Computed values

crystal; space group; case; functional; remark; formation energy with Fermi level in mid gap [eV]
O4PdTi; No. 109; Ta atom occupying a Ti lattice site, in equilibrium with the phases into which the crystal would decompose; r2SCAN with HSE06 band edges; further charges may be stable; -0.31